DFT results

## SiO2 on Si(110), Si atom (bonded to 4 O at 1.57 to 1.74 Å; 2.3 Å from the defect's centre; 2.3 Å into the amorphous SiO2 from the interface) at interstitial H (charge +1; 1.2 Å into the amorphous SiO2 from the interface) in a stack
PBEsol ΔSCF on HSE06 geometries results
remark: atoms' shifts narrowly missed their lab check; one small model of the interface; the frozen core made Si's shifts 12% too large in test molecules; includes this model's interface dipole
ΔE_B(Si 2p) referenced to the mean E_B inside the Si without the defect: 4.43 eV
initial-state term of the Si 2p XPS chemical shift, measured from the mean peak position within the Si layer of the defect-free model: 2.45 eV
final-state contribution to the Si 2p core-level shift relative to the mean line inside defect-free Si: 1.98 eV